Simulation summary

At the rev-vdW-DF2 level, Al_4 on the α-cristobalite SiO₂(101) surface, surface F concentration 4.9 nm⁻² (lowest-energy isomer identified, without surface reaction) (remark: the same calculation in r2SCAN+rVV10 missed its lab check; rests on an intact structure that is metastable against reacting with the surface) shows an energy gain per atom on clustering of isolated adatoms (positive if clustering is favourable) of 1.32 eV, a detachment energy of one atom to an isolated adatom of 1.89 eV, an energy per atom relative to the bulk metal of 1.77 eV, an energy released per atom on forming the adsorbed cluster from free gas-phase atoms (positive if exothermic) of 1.57 eV and an E_2 + E_2 − E_N (adsorbed clusters, N the total number of atoms) of 2.64 eV.
According to PBEsol, Ru_3 on Cl-terminated Si(100)-(2×1), one Cl per dimer atom (best structure found, including reacted configurations) (remark: the same calculation in r2SCAN+rVV10 missed its lab check; an atom lies within the surface; it reacts with the surface, and a lower structure may well be missing) has an energy gain per atom on clustering of isolated adatoms (positive if clustering is favourable) of 1.07 eV, an energy per atom relative to the bulk metal of 0.92 eV and an energy released per atom on forming the adsorbed cluster from free gas-phase atoms (positive if exothermic) of 6.84 eV.
At the r²SCAN+rVV10 level, a 4-atom Ag cluster on TiN(111), with a full layer of NH in the places of the next N (lowest form found, unreacted with the surface) (remark: this method missed its lab check; a larger cell may hold a lower, longer shape; an idealized termination) shows an energy gain per atom on clustering of isolated adatoms (positive if clustering is favourable) of 0.98 eV, a detachment energy of one atom to an isolated adatom of 1.31 eV, an energy per atom relative to the bulk metal of 1.52 eV, an energy released per atom on forming the adsorbed cluster from free gas-phase atoms (positive if exothermic) of 1.65 eV and an E_2 + E_2 − E_N (adsorbed clusters, N the total number of atoms) of 1.07 eV.
At the rev-vdW-DF2 level, Pd5 cluster adsorbed on monolayer MoS₂ (lowest-energy isomer identified, without surface reaction) (remark: the same calculation in r2SCAN+rVV10 missed its lab check) shows an energy gain per atom on clustering of isolated adatoms (positive if clustering is favourable) of 0.26 eV, a detachment energy of one atom to an isolated adatom of 0.44 eV, an energy per atom relative to the bulk metal of 1.43 eV, an energy released per atom on forming the adsorbed cluster from free gas-phase atoms (positive if exothermic) of 2.59 eV and an E_3 + E_2 − E_N (adsorbed clusters, N the total number of atoms) of 0.66 eV.